Task: estimate the r2SCAN+rVV10 result for a single W adatom on Al(111) with In in a quarter of its top layer (remark: the adatom is metastable, as it's lower once it enters or rearranges the surface; functionals disagree on its spin; the added element's arrangement is assumed).
Answer: shortest interatomic distance to Al at the equilibrium adsorption site (lowest in energy) 2.51 Å, zad − z_top(clean) at the lowest-energy site 0.55 Å and adatom spin moment magnitude (Hirshfeld) at the preferred adsorption site 1.13 Bohr magnetons